Ge₂O₆Sn₃Zn (P4mm) by r2SCAN+rVV10 -> directionally averaged hole effective mass (harmonic mean) 1.263 m₀
ClSY (Pmmn) by HSE06+D3 (remark: doubtful) -> directionally averaged hole effective mass (harmonic mean) 0.483 m₀